Calculated properties

[DFT-PBEsol] TiSnSe4, sheet, +1% biaxial strain in its plane: work function Φ = 5.8 eV
[DFT-r2SCAN] S6 Ti1 V1 Zr1, 2D form: work function Φ = 6.1 eV
[DFT-PBEsol] Se4 Sn1 Zr1, 2D form, uniaxial strain ε_xx = -1%, x ∥ shortest lattice vector: work function Φ = 5.8 eV
[DFT-PBEsol] FeGa2S4 (iron thiogallate), 2D form, in-plane ε_xx = ε_yy = +1.5%: work function Φ = 4.4 eV
[WC] NbS2 (niobium(IV) sulfide), 2D form: work function Φ = 6.1 eV
[DFT-HSE06] ZrTe2 (zirconium(IV) telluride), 2D form (remark: doubtful: this k-mesh is coarse for a metal): work function Φ = 4.8 eV
[DFT (LDA)] Nb1 S1 Se1, 2D form, in-plane ε_xx = ε_yy = +1.5% (remark: doubtful): work function Φ = 5.9 eV
[DFT (LDA)] WS2 (tungsten(IV) sulfide), 2D form, uniaxial strain ε_xx = +3%, x ∥ shortest lattice vector: work function Φ = 5.9 eV
[DFT (LDA)] Ge1 Sb2 Se4, 2D form, in-plane ε_xx = ε_yy = +0.75% (remark: doubtful): work function Φ = 5.8 eV
[DFT-r2SCAN] TiSe2, sheet, +0.5% biaxial strain in its plane (remark: doubtful): work function Φ = 5.4 eV
[DFT-PBEsol] Ni2 Se1 Te1, 2D form, uniaxial strain ε_xx = +2.4%, x ∥ shortest lattice vector (remark: doubtful): work function Φ = 4.9 eV
[DFT-r2SCAN] S4 Se1 Sn2 Te3 W2, 2D form (remark: doubtful): work function Φ = 5.4 eV
[DFT-PBEsol] Hf1 S1 Te1, 2D form: work function Φ = 5.3 eV
[DFT-PBEsol] Hf4 S5 Se1 Te2, 2D form (remark: doubtful): work function Φ = 5.1 eV
[DFT-PBEsol] Lu1 S2 Se2 Ta1, 2D form, in-plane ε_xx = ε_yy = +1% (remark: doubtful): work function Φ = 5.7 eV
[DFT-PBE] YZrCl2, sheet, +2.4% biaxial strain in its plane (remark: doubtful): work function Φ = 4.8 eV
[DFT (LDA)] Hf1 Se6 Sn1 Zr1, 2D form, fixed HfZrTiSe6 cell: work function Φ = 5.8 eV
[HSEsol] C, sheet (remark: doubtful): work function Φ = 4.3 eV
[DFT-PBEsol] Te4 Ti1 Zr1, 2D form, in-plane ε_xx = ε_yy = +1.5%: work function Φ = 4.9 eV
[DFT-PBE] Re1 S5 Se1 W2, 2D form (remark: doubtful): work function Φ = 3.8 eV
[DFT (LDA)] TaNbS2Se2, sheet, -0.8% biaxial strain in its plane: work function Φ = 5.2 eV
[revPBE] Mo2 S4 Se1 Ta1 Te1, 2D form (remark: doubtful): work function Φ = 5.0 eV
[DFT-PBE] Bi1 Ge1 Sb1 Se4, 2D form (remark: doubtful): work function Φ = 4.9 eV
[DFT-PBE] As2 Br2 Ta1 V1, 2D form (remark: doubtful): work function Φ = 3.9 eV